Calculated properties

1. polar orthorhombic hafnium dioxide [No. 29], Sr-on-Hf substitution paired with H at an interstitial site (Sr_Hf–H_i), lowest formation energy configuration for each q: HSE06 hybrid DFT (remark: not checked against measurements) variation in defect formation energy with Fermi level at the top of the valence band, charge state -3, isotropic volume change of -1.5% 368 meV, variation in defect formation energy with Fermi level at the top of the valence band, charge state -3, isotropic volume change of +1.5% -346 meV, change in defect formation energy at -2% biaxial strain in the (001) plane for charge state -3, with the Fermi level at the VBM 358 meV, change in defect formation energy at +2% biaxial strain in the (001) plane for charge state -3, with the Fermi level at the VBM -418 meV, change in defect formation energy at -1% strain under uniaxial stress along [100], charge state -3, Fermi level at the VBM 20 meV, change in defect formation energy at +1% strain under uniaxial stress along [100], charge state -3, Fermi level at the VBM -23 meV
2. tetragonal HfSiO4 (hafnium orthosilicate) [No. 141], Ti-on-Hf substitution paired with H at an interstitial site (Ti_Hf–H_i), lowest formation energy configuration for each q: HSE06 hybrid DFT (remark: the supercell may bias an open shell's anisotropy; not checked against measurements) change in defect formation energy at -1.5% volumetric strain under hydrostatic deformation, charge state 0 4 meV, change in defect formation energy at +1.5% volumetric strain under hydrostatic deformation, charge state 0 -13 meV, change in defect formation energy at -2% biaxial strain in the (001) plane for charge state 0 -8 meV, change in defect formation energy at +2% biaxial strain in the (001) plane for charge state 0 -59 meV, formation enthalpy change of the defect in charge state 0 with uniaxial loading along [100] to -1% strain, preferred orientation -22 meV, formation enthalpy change of the defect in charge state 0 with uniaxial loading along [100] to +1% strain, preferred orientation -36 meV
3. monoclinic gallia, Zn-on-Ga substitution paired with Li at an interstitial site (Zn_Ga–Li_i), lowest formation energy configuration for each q: HSE06 hybrid DFT (remark: not checked against measurements) change in defect formation energy at -1.5% volumetric strain under hydrostatic deformation, charge state 0 151 meV, change in defect formation energy at +1.5% volumetric strain under hydrostatic deformation, charge state 0 -145 meV, change in defect formation energy at -2% biaxial strain in the (001) plane for charge state 0 413 meV, change in defect formation energy at +2% biaxial strain in the (001) plane for charge state 0 -370 meV, change in defect formation energy at -1% strain under uniaxial stress along [100], charge state 0 112 meV, change in defect formation energy at +1% strain under uniaxial stress along [100], charge state 0 -113 meV